{"formula": "rhombohedral Y2Pd6B (yttrium palladium boride)", "sg": "No. 166", "xc": "hybrid DFT (HSE06)", "remark": "doubtful: it includes the strain energy of another functional's geometry", "ΔEf [eV atom⁻¹]": -1.01}
{"formula": "Ti3FeRh2", "sg": "P4/mmm", "xc": "OFR2", "remark": "doubtful: it includes the strain energy of another functional's geometry", "ΔEf [eV atom⁻¹]": -0.64}
{"formula": "orthorhombic sodium aurate", "sg": "No. 63", "xc": "DFT-PBEsol", "ΔEf [eV atom⁻¹]": -0.78}
{"formula": "orthorhombic Ta3V2Si (tantalum vanadium silicide)", "sg": "No. 65", "xc": "DFT (r2SCAN)", "ΔEf [eV atom⁻¹]": -0.18}
{"formula": "LuSbI6", "sg": "C2", "case": "sheet, 1 layer", "xc": "rVV10", "ΔEf [eV atom⁻¹]": -1.12}
{"formula": "monoclinic CsMoO3 (cesium molybdenum oxide)", "sg": "No. 11", "xc": "hybrid DFT (HSE06)", "remark": "doubtful: it includes the strain energy of another functional's geometry", "ΔEf [eV atom⁻¹]": -2.07}
{"formula": "In2Se5", "sg": "I4/m", "xc": "BLYP+D3", "remark": "doubtful: it includes the strain energy of another functional's geometry", "ΔEf [eV atom⁻¹]": -0.42}
{"formula": "tetragonal lutetium lithium fluoride", "sg": "No. 88", "xc": "DFT (r2SCAN)", "ΔEf [eV atom⁻¹]": -4.01}